Computed values

- β-O2Sb in C2/c, monoclinic, +1.5% strain applied along the [100] axis: PBEsol first-shell Sb bond distance (max.) 2.219 angstrom, strain averaged over the two transverse directions -0.294 %
- NbS8Sn2W in P3m1, trigonal: LDA (remark: doubtful) density of electronic states g(E) within roughly 0.4 eV on either side of the Fermi level 0.270 states/eV per atom
- orthorhombic CW2: PW91 calculated band gap 0.00 eV [experimental value: band gap 0 eV (orthorhombic, metallic, no gap)]
- Si3Sn in P2_1/m, monoclinic: PBEsol (remark: without LO-TO splitting) top zone-centre optical mode 476 cm-1
- HfS2 in I-42d, tetragonal: HSE06 calculated band gap 2.80 eV [experimental value: HfS2 (hexagonal): band gap 2.0 eV (indirect)]
- Hf2SSe5Zr in P3m1, trigonal, biaxially strained by +0.5% in the (0001) plane: HSE06@PBE calculated band gap 1.13 eV
- RbLaRu2O6 in P4/mmm: MACE-MPA-0 (machine-learned potential) c44 63.99 GPa, polycrystalline Poisson's ratio ν (Hill average) 0.350, isotropic aggregate VP 6.082 km s⁻¹, polycrystalline shear wave velocity 2.918 km s⁻¹, θD^el 416.6 K
- HgSSeZn in R3m, rhombohedral, external pressure of 4 GPa: PBE (remark: without LO-TO splitting) top zone-centre optical mode 280 cm-1